Computed values

Calculations on MgNiP2O7 (P-1) with r2SCAN+U yield a largest sphere-integrated spin magnetic moment of 1.71 μB. With r2SCAN+rVV10, we obtain for CsScSn2Cl8 (P-3) an E_f of -1.84 eV per atom. With r2SCAN+rVV10, we obtain for CsKP (P-3m1) a net magnetization of 0.02 μB per atom. With r2SCAN+rVV10, we obtain for SnSb3 (tin antimonide) (R-3m) a DOS at the Fermi level (SOC included) of 0.28 per eV per atom.